At the RPBE//rev-vdW-DF2 level, the reaction SiH3CH3* → CH3* + SiH3* on Ru/Si-terminated CsCl-type RuSi(110) precovered with 8.2 CH3 per nm² (lateral cell area: 0.97 nm²) (remark: the surface itself rearranges; the layer rearranges into a higher form than its reference, and a lower one may exist; the saddle has no imaginary mode on a rigid slab; the saddle is mainly another motion than the bond's breaking) shows a reverse barrier height, E_b,rev, from products at infinite separation on the surface of 0.98 eV.
At the harmonic transition-state theory on optB88-vdW//rev-vdW-DF2 level, the loss of one O atom from adsorbed HCOOH to the Rh(211) surface, leaving CHOH* and O*, at a CO precoverage of 9.4 per nm² (lateral cell area: 1.07 nm²) (remark: the same calculation in rev-vdW-DF2 missed its lab check on clean surfaces' barriers; the barrier may be too high, as the path starts above the reactants' lowest state) shows a log₁₀ of the forward rate constant k_f (s⁻¹) at 200 °C of -10.6, a log₁₀ of the forward rate constant k_f (s⁻¹) at 300 °C of -6.7, a log₁₀ of the forward rate constant k_f (s⁻¹) at 400 °C of -4.0, a log10 of the reverse rate constant in s⁻¹ at 300 °C, per site at unit coverages of 4.3 and a log10(reaction probability per collision from the gas) at 300 °C, site blocking by the layer ignored of -17.0.
At the DFT-r2SCAN level, an O atom (bonded to 2 In and 1 Ga; to 2 In and 2 Ga without the defect; 3.26 Å from the defect) at an O vacancy (charge 0; the missing O was bonded to 2 In and 2 Zn; nearest metals In at 1.6 Å, In at 1.8 Å, Zn at 2.3 Å, Zn at 2.5 Å and Zn at 3.2 Å) in non-crystalline In–Ga–Zn oxide with [In]:[Ga]:[Zn] = 3:1:1 (remark: not checked against measurements; a learned potential made the glass; includes a lasting rearrangement of the glass; with the core hole its sign may differ) shows an O 1s binding energy shift in the initial-state approximation, relative to the O mean in the pristine film of -0.19 eV and an initial-state contribution to the O 1s binding energy shift, referenced to the same atom with no defect present of 0.17 eV.
According to r²SCAN ΔSCF on r²SCAN+rVV10 geometries, an Al atom (bonded to 3 C, and to N of the surface) of intact adsorbed AlEt3 on (3NH2 + NH3)/AlN(0001) with one adsorbate on each top-layer Al (adsorbate coverage of 1.00 per nm²) (remark: its lab check passed, but had no case like this; the slab has an unscreened polarization field) has a relaxation contribution to the Al 2p3/2 chemical shift with respect to the substrate peak of 0.28 eV.